First-principles data

The reaction O-AlMe2* + H2O + H2O → O-AlMe(OH)* + CH4 + H2O (co-reactant's ligand exchange; following O-H* + AlMe3 → O-AlMe2* + CH4; the grafted Al is bonded to one O and one OH of the surface) on α-cristobalite SiO2(101) with single silanols (one OH per surface Si) at 4.9 per nm² (in-plane supercell area 1.63 nm²) was studied in r²SCAN+rVV10 (remark: this method missed its lab check on barriers; other bonds change too), where its energy barrier measured from the adsorbed state equals 0.62 eV.

Within r²SCAN+rVV10, the etch step (*Si)2GeF2 → the surface without it + GeF2(g) (GeF2 leaving; once the site has reacted with 1 F2; Ge in place of the reacting Si atom) on (2×1) Si(100) with F on every dimer atom, one each (1.18 nm² slab cell) (remark: this method missed its lab check on barriers) is found to have an E_a of 2.02 eV, a reverse activation barrier relative to the adsorbed products of 0.16 eV and an effective barrier including desorption, defined as the largest rise from any state to a later state of 2.43 eV.

Within rev-vdW-DF2//r²SCAN+rVV10, the etch step (*Ge)(*GeCl)(*Si)SiCl + HCl(g) → (*Ge)(*GeCl)SiCl2 + *SiH (HCl breaking the Si-Si back bond) on Si0.5Ge0.5(100)-(2×1), with one Cl on each dimer atom (1.22 nm² slab cell) (remark: r2SCAN+rVV10 missed its lab check on barriers; one random arrangement of the alloy) is found to have an energy barrier from the adsorbed state of 1.53 eV, a TS energy relative to separated reactants of 1.39 eV, an activation energy of the reverse reaction of 1.45 eV and an E_a,overall (largest rise from any state to a later one) of 1.53 eV.

The reaction N-H* + Zr(NMe2)4 → N-Zr(NMe2)3* + HNMe2 (Zr(NMe2)4 = tetrakis(dimethylamido)zirconium) on amorphous Si3N4, surface groups: 4.3 NH2/nm² + 4.3 NH/nm² (in-plane cell area 1.16 nm²) was studied in optB88-vdW//r²SCAN+rVV10 (remark: r2SCAN+rVV10 missed its lab check on barriers; crowded by its periodic images; its edge-sharing tetrahedra may be unusually reactive; one patch of a glass that a learned potential made; the slab has a lower form), where its reaction barrier from the adsorbed state equals 0.35 eV and its TS energy relative to separated reactants equals -0.98 eV.